At the LAK on r2SCAN geometries level, an O atom (bonded to 1 In and 2 Ga; 3.88 Å from the defect) (the lower in coupling of 2 such) at an O vacancy holding two H (charge +2; as one H on metal and a hydroxyl; the missing O was bonded to 2 Ga; nearest metals Ga at 1.8 Å, Ga at 2.0 Å, Ga at 2.7 Å, In at 3.3 Å and In at 3.5 Å) in amorphous In-Ga oxide (In:Ga = 1:2) (remark: such values missed their lab check; a learned potential made the glass) shows a quadrupole coupling C_Q of ¹⁷O of 4.65 MHz.
At the r2SCAN+rVV10 level, a 1T-PtSe2-monolayer-supported Pd6 cluster (energetically best arrangement flat on the substrate) shows a shortest Pd-Pd distance within the cluster of 2.64 Å, a shortest distance to a surface Se atom of 2.40 Å, a net Bader charge on the cluster of 0.23 e, a net Hirshfeld spin moment on the cluster of 0.0 μB and an adhesion energy against the free cluster frozen in this shape (positive if bound) of 9.04 eV.